When monoclinic Bi2P4O13 (#15) is calculated with r2SCAN meta-GGA, the upper limit of the phonon spectrum is 1269 cm^-1, the average phonon wavenumber is 492 cm^-1, the Debye temperature from the first moment of the phonon density of states is 944 K, the largest frequency gap in the phonon band structure is 150 cm^-1, the ZPE is 91.5 meV per atom and the isochoric specific heat capacity (298 K) is 0.412 kJ/(kg K).
We ran r2SCAN meta-GGA on tetragonal AlMg14CuO16 (#123) (remark: without LO-TO splitting) and found that its highest phonon wavenumber at q = 0 (without LO–TO splitting) is 638 cm^-1.
We ran r2SCAN meta-GGA on orthorhombic AlNaP2S6 (#43) (T/K = 600) and found that its phononic part of the thermal conductivity is 1.1 W m-1 K-1, its phonon thermal conductivity of the isotopically pure crystal is 1.1 W m-1 K-1, its lattice thermal conductivity κL for 100 nm grains is 0.94 W m-1 K-1, its thermal diffusivity of the lattice is 0.64 mm²/s, its ρc_v is 1.68 MJ/(m³ K) and its Cv-weighted anharmonic phonon linewidth as % of frequency is 5.7.
When beta-Cu2P2O7 (C2/m) is calculated with r²SCAN and HSE06, the band center of the strongest IR absorption is 1042 cm^-1, the intensity of the strongest IR band is 2333 km/mol, the infrared intensity sum is 8958 km/mol and the ωLO,max is 1254 cm^-1.
When monoclinic Ni3Ag4Sb2O10 (#12) is calculated with r²SCAN+U, the single-axis rms displacement u_rms (Ag, 298 K) is 0.110 Å, the single-axis rms displacement u_rms (Ni, 298 K) is 0.079 Å, the single-axis rms displacement u_rms (Sb, 298 K) is 0.072 Å and the single-axis rms displacement u_rms (O, 298 K) is 0.085 Å.
We ran HSE06 with spin–orbit coupling on holes in double perovskite WMgLaNaO6 (#12) and found that its S (600 K, doping 1e+18 cm⁻³) is 805 uV/K, its S (600 K, doping 1e+19 cm⁻³) is 607 uV/K, its S (600 K, doping 1e+20 cm⁻³) is 408 uV/K and its S (600 K, doping 1e+21 cm⁻³) is 213 uV/K.
When triclinic IrBiAc2O8 (#2) is calculated with r2SCAN meta-GGA, the shortest Ir–O distance is 1.92 Å, the shortest Bi–O distance is 2.07 Å and the shortest Ac–O distance is 2.42 Å.
We ran r2SCAN meta-GGA on orthorhombic BaB4S7 (#31) (remark: signs depend on the cell's orientation) and found that its ionic Pockels tensor component r33^ion is -0.44 pm/V, its ionic Pockels tensor component r51^ion is -0.19 pm/V, its ionic Pockels tensor component r13^ion is 0.27 pm/V, its ionic Pockels tensor component r23^ion is -0.11 pm/V and its ionic Pockels tensor component r42^ion is 0.03 pm/V.
When tetragonal Ca4Al6O16S (#82) is calculated with r2SCAN meta-GGA, the static dielectric constant ε0 is 7.3.
We ran r2SCAN meta-GGA on monoclinic Al4BaO7 (#15) and found that its Ba phonon band center is 100 cm^-1, its Al phonon band center is 484 cm^-1 and its O phonon band center is 483 cm^-1.
When monoclinic HfSe3 (#11) (T/K = 300) is calculated with r²SCAN+rVV10, the median vg (heat carriers, lowest-κ direction) is 1.3 km/s and the median lifetime of heat-carrying phonons along the direction of lowest thermal conductivity is 64 ps.
We ran HSE06 with spin–orbit coupling on conduction electrons in monoclinic Mo2AgYO8 (#12) and found that its S (300 K, doping 1e+18 cm⁻³) is -644 uV/K, its S (300 K, doping 1e+19 cm⁻³) is -447 uV/K, its S (300 K, doping 1e+20 cm⁻³) is -259 uV/K and its S (300 K, doping 1e+21 cm⁻³) is -102 uV/K.